DFT results

Compound & Space group & Case & Functional & Remark & Work function Φ [eV] \\
\hline
RuSn (110) surface & Pm$\bar{3}$m & film thickness 18.1 Å & vdW-DF3-opt1 & - & 4.82 \\
ScTiNi (001) surface & Pnma & film thickness 11.0 Å & DFT-r2SCAN & - & 2.92 \\
In$_{2}$GaTe$_{3}$ (110) surface & I4/mmm & film thickness 9.1 Å & DFT-r2SCAN & doubtful & 4.64 \\
ZrIn$_{2}$Al (100) surface & I4/mmm & film thickness 6.2 Å & SCAN+rVV10 & - & 4.34 \\
Pd$_{6}$ZnSi (100) surface & I4/mmm & film thickness 10.1 Å & rev-vdW-DF2 & - & 5.00 \\
Sc2S3 & - & F substituting for S (3-fold site) in a sheet, 1 in 21 & DFT (LDA) & doubtful & 5.07 \\
Zr$_{2}$TiGa$_{2}$ (101) surface & P4/mbm & film thickness 11.6 Å & HISS & - & 3.61 \\
Ti$_{2}$NbPd$_{8}$ (100) surface & C2/m & film thickness 13.2 Å & DFT-r2SCAN & - & 3.67 \\
LaRhGa (10$\bar{1}$0) surface & P$\bar{6}$2m & film thickness 6.1 Å & DFT-HSE06 & - & 2.62 \\
Hf$_{2}$PdSi$_{2}$ (100) surface & Immm & film thickness 5.7 Å & DFT-HSE06 & - & 3.98 \\
Ti2NbMoC4 & R-3m & (11-20) surface, 7.7 Å film & r²SCAN+SOC & - & 3.83 \\
HfMoAs (10$\bar{1}$0) surface & P$\bar{6}$2m & film thickness 6.1 Å & r²SCAN+SOC & - & 4.07 \\
InAlS$_{2}$ (100) surface & I4/mcm & film thickness 7.8 Å & DFT (LDA) & - & 5.14 \\
Zr$_{6}$Ga$_{2}$Al (10$\bar{1}$0) surface & P$\bar{6}$2m & film thickness 13.0 Å & DFT-PBEsol & - & 3.78 \\
TiCo & Pnma & (100) surface, 13.0 Å film & TASK & - & 2.83 \\
YAuCuIn & - & (110)-cut slab, ~10 Å thick, outermost Au replaced by Cd & DFT-PBEsol & - & 4.14 \\
TaWSi (010) surface & Ima2 & film thickness 9.0 Å & DFT-PBEsol & - & 4.10 \\
Cu$_{7}$Al$_{3}$ (100) surface & C2/m & film thickness 6.4 Å & DFT-r2SCAN & - & 4.47 \\
Ta$_{2}$RuCoSi$_{2}$ (11$\bar{2}$0) surface & R$\bar{3}$m & film thickness 7.8 Å & r²SCAN+rVV10 & - & 4.58 \\
Co$_{2}$PtNi$_{8}$ (100) surface & C2/m & film thickness 6.1 Å & DFT-PBEsol & - & 4.62 \\
Au$_{8}$Sb & - & (110)-cut slab, ~13 Å thick, outermost Au replaced by Cu & DFT-PBEsol & - & 4.37 \\
RuZnO$_{4}$ (001) surface & P2/c & film thickness 10.0 Å & optPBE-vdW & - & 6.25 \\
TaW$_{3}$Si$_{8}$ (001) surface & C2/m & film thickness 7.9 Å & DFT-PBEsol & - & 4.36 \\
SrHfIr2Al & I-4m2 & (100) surface, 12.7 Å film & HLE17 & - & 3.99 \\